Calculated properties

amorphous InGaZnO₄ generated with a cooling rate of 270 K/ps, In atom (neighbours O at 2.10, 2.13, 2.15 and 2.17 Å; nearest metal Zn at 3.15 Å; 1.93 Å from the defect) with the most spin in its sphere at an O vacancy (charge +1; the missing O was bonded to 2 In, 1 Ga and 1 Zn; nearest metals In at 1.9 Å, Zn at 2.3 Å, In at 2.8 Å, Ga at 3.3 Å and Ga at 3.4 Å) | LAK on r²SCAN geometries (remark: not checked against measurements; a learned potential made the glass; it may ionize in a larger cell; the isotropic part lacks core polarization; this form is never the stable one in HSE06) | A_iso(¹¹⁵In): 4628 MHz | principal value of A(¹¹⁵In) with the smallest magnitude: 4542 MHz | intermediate-magnitude principal value of the ¹¹⁵In hyperfine tensor: 4552 MHz | ¹¹⁵In HFCC (largest-magnitude principal component): 4789 MHz
amorphous In-Zn oxide (In:Zn = 1:1), In atom (neighbours O at 2.05, 2.07, 2.11 and 2.20 Å; H at 2.07 Å; nearest metal Zn at 3.05 Å; 2.07 Å from the defect) at interstitial H (charge 0; as H on metal; nearest metals Zn at 1.7 Å, In at 2.1 Å, In at 2.4 Å, In at 3.0 Å and In at 3.3 Å) | HSE06 on r²SCAN geometries (remark: a learned potential made the glass; the structure isn't a minimum in HSE06; this method's Ga and In couplings were 30 to 70% too small in two measured radicals; the isotropic part lacks core polarization; this form is never the stable one in HSE06) | A_iso(¹¹⁵In): -192 MHz | principal value of A(¹¹⁵In) with the smallest magnitude: -170 MHz | intermediate-magnitude principal value of the ¹¹⁵In hyperfine tensor: -201 MHz | ¹¹⁵In HFCC (largest-magnitude principal component): -204 MHz
a-In–Ga–Zn–O with cation ratio In:Ga:Zn = 3:1:2, In atom (neighbours O at 2.08, 2.09, 2.09, 2.19 and 2.26 Å; nearest metal In at 3.14 Å; 4.9 Å from the defect) at an O vacancy (charge +1; the missing O was bonded to 2 In and 1 Ga; nearest metals Ga at 1.7 Å, In at 2.1 Å, In at 2.4 Å, Ga at 3.4 Å and Zn at 3.5 Å) | LAK on r²SCAN geometries (remark: not checked against measurements; a learned potential made the glass; the isotropic part lacks core polarization; this form is never the stable one in HSE06) | A_iso(¹¹⁵In): 118 MHz | principal value of A(¹¹⁵In) with the smallest magnitude: 114 MHz | intermediate-magnitude principal value of the ¹¹⁵In hyperfine tensor: 114 MHz | ¹¹⁵In HFCC (largest-magnitude principal component): 128 MHz
amorphous In-Ga-Zn oxide (In:Ga:Zn = 1:1:2), In atom (neighbours O at 2.05, 2.11, 2.15 and 2.17 Å; nearest metal Ga at 3.38 Å; 2.2 Å from the defect) at an O vacancy (charge +1; the missing O was bonded to 2 In and 1 Ga; nearest metals Ga at 1.8 Å, In at 2.2 Å, In at 2.2 Å, Ga at 3.3 Å and Ga at 3.5 Å) | LAK on r²SCAN geometries (remark: not checked against measurements; a learned potential made the glass; it may ionize in a larger cell; the isotropic part lacks core polarization; this form is never the stable one in HSE06) | A_iso(¹¹⁵In): 348 MHz | principal value of A(¹¹⁵In) with the smallest magnitude: 340 MHz | intermediate-magnitude principal value of the ¹¹⁵In hyperfine tensor: 344 MHz | ¹¹⁵In HFCC (largest-magnitude principal component): 359 MHz
a-In–Ga–Zn–O with cation ratio In:Ga:Zn = 1:4:1, In atom (neighbours O at 2.08, 2.13, 2.15, 2.25 and 2.27 Å; nearest metal Ga at 2.85 Å; 2.31 Å from the defect) at an O vacancy (charge +1; the missing O was bonded to 1 In, 2 Ga and 1 Zn; nearest metals Ga at 1.8 Å, In at 2.3 Å, Zn at 2.7 Å, Ga at 2.8 Å and Zn at 3.2 Å) | DFT-r2SCAN (remark: not checked against measurements; a learned potential made the glass; this method's Ga and In couplings were 30 to 70% too small in two measured radicals; the isotropic part lacks core polarization; this form is never the stable one in HSE06) | A_iso(¹¹⁵In): 999 MHz | principal value of A(¹¹⁵In) with the smallest magnitude: 964 MHz | intermediate-magnitude principal value of the ¹¹⁵In hyperfine tensor: 968 MHz | ¹¹⁵In HFCC (largest-magnitude principal component): 1067 MHz
amorphous In-Zn oxide (In:Zn = 1:5), In atom (neighbours O at 2.04, 2.08, 2.12 and 2.13 Å; nearest metal Zn at 3.07 Å; 2.02 Å from the defect) at an O vacancy (charge +1; the missing O was bonded to 3 In; nearest metals In at 2.0 Å, In at 2.0 Å, In at 2.2 Å, Zn at 3.2 Å and Zn at 3.2 Å) | LAK on r²SCAN geometries (remark: not checked against measurements; a learned potential made the glass; it may ionize in a larger cell; the isotropic part lacks core polarization; this form is never the stable one in HSE06) | A_iso(¹¹⁵In): 130 MHz | principal value of A(¹¹⁵In) with the smallest magnitude: 118 MHz | intermediate-magnitude principal value of the ¹¹⁵In hyperfine tensor: 122 MHz | ¹¹⁵In HFCC (largest-magnitude principal component): 151 MHz
a-In–Ga–Zn–O with cation ratio In:Ga:Zn = 5:1:3, In atom (neighbours O at 2.03, 2.07, 2.17, 2.23 and 2.25 Å; nearest metal In at 3.01 Å; 2.63 Å from the defect) at an O vacancy (charge +1; the missing O was bonded to 4 In; nearest metals In at 2.0 Å, In at 2.4 Å, In at 2.6 Å, In at 2.6 Å and Zn at 3.3 Å) | LAK on r²SCAN geometries (remark: not checked against measurements; a learned potential made the glass; it may ionize in a larger cell; the isotropic part lacks core polarization) | A_iso(¹¹⁵In): 43.0 MHz | principal value of A(¹¹⁵In) with the smallest magnitude: 32.0 MHz | intermediate-magnitude principal value of the ¹¹⁵In hyperfine tensor: 36.0 MHz | ¹¹⁵In HFCC (largest-magnitude principal component): 62.0 MHz
amorphous In-Ga-Zn oxide (In:Ga:Zn = 1:2:1), In atom (neighbours O at 2.09, 2.14, 2.16, 2.18, 2.21 and 2.31 Å; nearest metal In at 3.16 Å; 4.62 Å from the defect) at an O vacancy (charge +1; the missing O was bonded to 1 In, 2 Ga and 1 Zn; nearest metals Ga at 1.8 Å, In at 1.9 Å, Ga at 2.5 Å, Zn at 2.6 Å and Ga at 3.8 Å) | HSE06 on r²SCAN geometries (remark: not checked against measurements; a learned potential made the glass; this method's Ga and In couplings were 30 to 70% too small in two measured radicals; the isotropic part lacks core polarization; this form is never the stable one in HSE06) | A_iso(¹¹⁵In): 70.7 MHz | principal value of A(¹¹⁵In) with the smallest magnitude: 67.8 MHz | intermediate-magnitude principal value of the ¹¹⁵In hyperfine tensor: 68.1 MHz | ¹¹⁵In HFCC (largest-magnitude principal component): 76.1 MHz